Simulation summary

RPBE gives Sn segregated at the Σ7 (321)[-111] symmetric tilt grain boundary in fcc Ir (1 solute atom per 0.83 nm²) (remark: the same calculation in r2SCAN missed its lab check) a minimum segregation energy over all sites, relative to a substitutional site in bulk Ir (negative if bound) of -0.80 eV.
PBEsol gives Ti at the Ir(111)/TaN(0001) coincidence interface with N-terminated WC-type TaN (one solute per 1.02 nm² of interface, lattice-matched at 16:13 surface cells with a 13.9° twist, mismatch strain of 2.7% and 2.7% taken up by TaN) (remark: not checked against measurements; an idealized interface, with no sites tried inside the TaN) a minimum segregation energy over all sites, relative to a substitutional site in bulk Ir (negative if bound) of -1.42 eV.